## Ir [Fm-3m], free-standing 0.68 nm thick (110) film, 5 atomic layers, with 9.5 H atoms/nm² adsorbed in an ordered layer on the top face
DFT-r2SCAN results
remark: this method missed its lab check on elements' work functions; magnetic here, unlike the bulk, perhaps spuriously
electron work function W, mean of the top and bottom sides: 5.23 eV